DFT results

r²SCAN+rVV10 gives TlInS2(0001) covered by CdCl2(0001) an ideal work of separation of 0.160 J m-2, a shortest nearest-neighbour distance across the interface of 3.75 angstrom and an interfacial dipole energy of -0.126 eV.